First-principles data

We ran LDA on CoNi2Zn(100) in I4/mmm, no. 139 (5.3 Å film) and found that its work function is 4.77 eV.